DFT results

Calculations on Mo(CO)6 adsorbed on a full inhibitor layer of pivalic acid (bound by tBuCOOH + OH* → C5H9O2* + H2O; 2.8 per nm²), less one molecule per cell, on a-SiO₂ slab with 4.1 surface OH per nm² (1.45 nm² slab cell, gas phase at 10 Pa) with transition-state theory on optB88-vdW//r²SCAN+rVV10 (remark: not checked against measurements; one patch of a glass that a learned potential made; the slab has a lower form; with estimated vibrations) yield a base-10 logarithm of the equilibrium fractional coverage of the intact adsorbate at 250 °C, without reactions of -4.5.